An inhibitor layer of 2,2,6,6-tetramethyl-3,5-heptanedione (enol) (bound by Hthd → C11H19O2* + ½ H2) on bare Mo(110) (1.54 nm² cell, 0.7 molecules per nm²) was studied in r2SCAN+rVV10, where its mean interatomic distance of the C-Mo bonds to the surface equals 2.31 Å, its mean interatomic distance of the O-Mo bonds to the surface equals 2.23 Å, its mean fragment charge (Bader) for the largest adsorbed piece of a molecule equals -1.83 e and its dipole moment change per cell with respect to the uninhibited surface (positive end outward = positive) equals 0.85 e Å.